With rev-vdW-DF2, we obtain for AlBrCl2/Al3Ta(110) (Al-terminated) (remark: this method missed its lab check) an adsorption energy (negative if bound) of -2.37 eV and a formation energy (against Al(s), HBr(g), HCl(g) and H2(g)) of -5.36 eV.
Calculations on one carbon atom incorporated in MnP-type RhSi at the rhodium lattice site 0.8 Å below the (011) surface terminated by silicon (lattice parameters b < a < c, C moves off the lattice site on relaxation) with RPBE on rescaled rev-vdW-DF2 geometries (remark: the same calculation in rev-vdW-DF2 missed its lab check on pure metals) yield a substitution energy (C taken from gaseous CH4 minus 2 H2, Rh returned to solid Rh) of 5.22 eV.
With rev-vdW-DF2, we obtain for RuOCp adsorbed on Ru(0001) (remark: this method missed its lab check) a formation energy (against Ru(s), CH4(g), H2O(g) and H2(g)) of 4.98 eV.
Calculations on a free pair of neutral strontium and xenon atoms (lowest-energy state found, zero impact parameter, as a function of c.m. collision energy) with scalar-relativistic Hartree-Fock (remark: not checked against measurements) yield a distance of closest approach (at 1000 eV) of 0.707 Å and a distance of closest approach (at 3000 eV) of 0.4973 Å.
With r²SCAN-D4//ωB97X-D3(BJ), we obtain for the dissociation of an isolated Ru(O)H molecule into RuH and O⁻ upon capture of a free electron (remark: not checked against measurements) a thermochemical threshold energy at 0 K of 3.86 eV.
With ωB97M-V//r²SCAN+rVV10, we obtain for GaEt3 adsorbed on Si(111), with one CH3 on each top Si atom (undissociated, 0.87 molecules/nm²) (remark: not checked against measurements) an adsorption energy (negative if bound) of -0.66 eV.
With r²SCAN+rVV10, we obtain for polar orthorhombic (Pca21) HfO2 with Si on 6.25% of the cation sites ((001) film at -2% biaxial strain, one quasi-random Hf30Si2O64 cell, single domain, axis 1 the long one and 3 along the polarization as counted from fluorite) (remark: not checked against measurements) a piezoelectric constant d33,f of a clamped film (along its normal) of -2.39 pm/V.
Calculations on gaseous AlEt2Cl⁻ (doublet, anion of: chlorodiethylaluminium) with ωB97X-D3(BJ) yield a Al-C distance (center to ligand) of 2.005 Å, a Al-Cl distance of 2.247 Å, a C-Al-C angle of 111 degrees and a C-Al-Cl angle of 106 degrees.